Computed values

r2SCAN run on RbKGe2H6 in Pm finished: transverse speed of sound in a polycrystal = 1.709 km/s, elastic Debye temperature = 215.9 K
PBEsol run on CaCoPdGe₂ in I4̄m2 finished: transverse speed of sound in a polycrystal = 2.550 km/s, elastic Debye temperature = 329.6 K